| Compound | Symmetry | Method | Result |
|---|---|---|---|
| KCrMo<sub>2</sub>O<sub>8</sub> | P-3m1 | r2SCAN+U | m<sub>h</sub>* (ab plane) 3.3 m0 |
| Rb<sub>3</sub>TlTe<sub>2</sub> | Ibam | r2SCAN+rVV10 | hole effective mass along c 1.5 m0; hole effective mass along [100] 2.2 m0; m<sub>h</sub>* along b 3.9 m0 |
| AsTe<sub>2</sub> | P2<sub>1</sub> | r2SCAN+rVV10 | hole effective mass along a direction 19° from [10−1] 0.52 m0; hole effective mass along a direction 14° from [101] 1.1 m0; m<sub>h</sub>* along b 1.3 m0 |
| YCoS<sub>3</sub> | Pnma | r²SCAN | m<sub>h</sub>* along b 0.30 m0; hole effective mass along [100] 0.67 m0; hole effective mass along c 1.8 m0 |